[DFT (r2SCAN)] Zn₁₅CdCu₂₀Mg₄(101̄4) surface (space group R3̄m): vacuum work function = 4.05 eV
[HSE06+D3] ScSb₃Te₆ (space group C2/m): net spin moment = 0.00 μB per atom
[DFT (r2SCAN)] VNbN (space group P4/nmm), spin-orbit: if heavy: phonon-limited resistivity at 300 K along the most conductive direction (r2SCAN, with any spin-orbit correction) = 14.79 micro-ohm cm, resistivity anisotropy ρ_max/ρ_min (r2SCAN, with any spin-orbit correction) = 3.25, r2SCAN Ziman electron-phonon resistivity at 77 K, SOC-corrected where applicable = 1.81 micro-ohm cm, r2SCAN phonon-limited temperature coefficient of resistivity α at 300 K with any correction for spin-orbit coupling = 0.413 % per K, τ_Drude (300 K, r2SCAN, SOC-corrected where applicable) = 8.8 fs, plasma energy ħω_p calculated with r2SCAN, including any SOC shift = 5.39 eV
[HSE06, with r2SCAN's spin-orbit correction] MgY₂CS₂ (space group P3̄m1), wavelength: 850, thickness: 600, diameter: 5, bias: 1.2, gap: HSE06, bands: hse06: theoretical absorber energy bandgap (Eg) in the photodiode = 1.18 eV
[a learned potential, Reuss's bound at 300 K, on a structure that the potential relaxed and DFT didn't] Ni₄MgCa (space group F4̄3m): KR (300 K, MLIP) = 99.7 GPa
[a learned potential, on a structure that the potential relaxed and DFT didn't] ZnK₄SeS₂ (space group Cc): MLIP-relaxed volume (no DFT relaxation) = 30.78 Å^3/atom, ΔEf with both energy and relaxation from an ML potential instead of DFT = -1.201 eV per atom, MLIP energy above competing phases (MLIP-relaxed structure, no DFT relaxation) = 73 meV per atom
[DFT (r2SCAN)] Zn4PdO5 (space group P2/m): bulk modulus B = 137 GPa
[DFT (r2SCAN)] KTa(BO3)2 (space group R-3c), no spin: cell volume per atom = 12.6 Å^3/atom
[r2SCAN+rVV10] HfC₂N₄ (space group P2₁/c): volumetric mass density = 5.38 g cm⁻³, decomposition energy (negative if stable) = 97 meV per atom, crystal binding energy relative to isolated atoms = 6.49 eV per atom
[DFT (PBEsol)] InCd₃Ag₃(010) surface (space group Ama2): surface energy σ = 0.68 J/m2
[DFT (r2SCAN)] TaSc₄N₅(001) surface (space group I4/m): vacuum work function = 2.12 eV
[DD-RSH-CAM with spin-orbit coupling] SnGeS₂ (space group Pmn2₁): theoretical energy gap = 1.08 eV